PBE0 run on quartz (SiO2) (space group P3221, No. 154), C_O–S_O complex finished: transition level above valence band (+1/0) = 3.97 eV